| crystal | space group | functional | remark | result |
|---|---|---|---|---|
| Hg3TeS2 | C2 | PET-OMat-S (machine-learned potential) | without LO-TO splitting | highest Γ-point phonon frequency 329 cm^-1 |
| Zn2Ni3Si | R-3m, no. 166 | HSE06 | - | cell volume per atom 12.1 A^3/atom |